Computed values

Hf2IrGe [P21/m] by r2SCAN -> bulk modulus 152 GPa
orthorhombic RuBe4 [Cmcm] by r2SCAN -> bulk modulus 174 GPa
monoclinic Ag2ZnMnO4 [P2/c] by r2SCAN+U -> bulk modulus 145 GPa
Sc4PSe3 [Cmmm] by r2SCAN -> bulk modulus 89 GPa
orthorhombic MgSnAsP [I2_12_12_1] by r2SCAN+rVV10 -> bulk modulus 59 GPa
orthorhombic Y3CBi [Cmmm] by r2SCAN -> bulk modulus 71 GPa
CrPTe3 [C2/m] by r2SCAN+rVV10 -> bulk modulus 29 GPa
orthorhombic Sc2Au [Pnma] by r2SCAN -> bulk modulus 91 GPa
Ba8In2Ga [C2/m] by PBEsol -> bulk modulus 16 GPa
tetragonal LaNiBN [P4/nmm] by r2SCAN -> bulk modulus 158 GPa
tetragonal CdZn4O5 [I-4m2] by r2SCAN -> bulk modulus 140 GPa
rhombohedral BiMg2FeO6 [R3] by r2SCAN+U -> bulk modulus 152 GPa
tetragonal CeNi4Zn8 [I4/mmm] by r2SCAN -> bulk modulus 119 GPa
Cs2LiMnO4 [Cmc21] by r2SCAN+U -> bulk modulus 33 GPa
monoclinic Fe6Ga2Al [C2/m] by r2SCAN -> bulk modulus 144 GPa
trigonal La4Sn2I3 [P-3m1] by r2SCAN+rVV10 -> bulk modulus 28 GPa
rhombohedral Li12RhZn6 [R-3] by r2SCAN+rVV10 -> bulk modulus 30 GPa
rhombohedral Hf2Te3 [R-3] by r2SCAN -> bulk modulus 58 GPa
orthorhombic NbSi [Pnma] by r2SCAN -> bulk modulus 198 GPa
cubic Sc3MgRu4 [Im-3m] by r2SCAN -> bulk modulus 146 GPa
monoclinic TmOF [P2_1/c] by r2SCAN -> bulk modulus 145 GPa
monoclinic NbO2F [Cc] by r2SCAN -> bulk modulus 23 GPa; vs experiment: NbO2F (Pm-3m): bulk modulus 24.8 GPa
orthorhombic Sc7Pt2Te2 [Imm2] by r2SCAN+rVV10 -> bulk modulus 86 GPa
tetragonal Cd3ZnTe4 [I-42m] by r2SCAN+rVV10 -> bulk modulus 45 GPa